Calculated properties

## MnFe2PtCo2 [P2/m, no. 10]
r2SCAN meta-GGA results
net magnetization: 2.38 μB per atom